Calculated properties

We ran HSE06 on r2SCAN geometries on an In atom (bonded to 5 O; 3.55 Å from the defect) at an O vacancy holding one H (charge +1; as H on metal; the missing O was bonded to 2 In and 1 Ga; nearest metals In at 1.9 Å, Ga at 2.0 Å, In at 2.5 Å, In at 3.4 Å and In at 3.4 Å) in amorphous In-Ga oxide (In:Ga = 2:1) (remark: such values missed their lab check, which had only other elements; a learned potential made the glass) and found that its QCC C_Q for In-115 is 353 MHz.
We ran LAK on r2SCAN geometries on an In atom (neighbours O at 2.09, 2.14, 2.19 and 2.30 Å; H at 1.75 Å; nearest metal Zn at 3.22 Å; 1.75 Å from the defect) at an O vacancy holding two H (charge 0; as two H on metals; the missing O was bonded to 3 In; nearest metals In at 2.0 Å, In at 2.3 Å, In at 2.5 Å, Zn at 2.9 Å and In at 3.4 Å) in amorphous oxide of In and Zn in the atomic ratio 5:1 (remark: such values missed their lab check, which had only other elements; a learned potential made the glass) and found that its QCC C_Q for In-115 is -299 MHz and its EFG asymmetry parameter η is 0.40.
We ran r2SCAN on an In atom (bonded to 6 O; 3.50 Å from the defect) at an O vacancy (charge 0; the missing O was bonded to 1 In and 2 Ga; nearest metals In at 1.4 Å, Ga at 1.8 Å, Ga at 2.3 Å, In at 3.5 Å and In at 3.5 Å) in a-In–Ga–Zn–O with cation ratio In:Ga:Zn = 3:1:1 (remark: such values missed their lab check, which had only other elements; a learned potential made the glass; it may ionize in a larger cell) and found that its QCC C_Q for In-115 is -242 MHz and its EFG asymmetry parameter η is 0.88.
We ran r2SCAN on an In atom (bonded to 5 O; to 6 O without the defect; 3.13 Å from the defect) at an O vacancy holding two H (charge +2; as one H on metal and a hydroxyl; the missing O was bonded to 4 In; nearest metals In at 2.2 Å, In at 2.2 Å, In at 2.2 Å, In at 2.7 Å and In at 3.8 Å) in amorphous oxide of In and Ga in the atomic ratio 3:1 (remark: such values missed their lab check, which had only other elements; a learned potential made the glass) and found that its QCC C_Q for In-115 is -285 MHz and its EFG asymmetry parameter η is 0.85.
When an In atom (bonded to 6 O; 3.71 Å from the defect) at interstitial H (charge +1; as a hydroxyl; nearest metals Zn at 2.4 Å, In at 2.8 Å, In at 2.8 Å, In at 2.9 Å and In at 3.2 Å) in amorphous oxide of In and Zn in the atomic ratio 2:1 is calculated with LAK on r2SCAN geometries (remark: such values missed their lab check, which had only other elements; a learned potential made the glass), the QCC C_Q for In-115 is 200 MHz.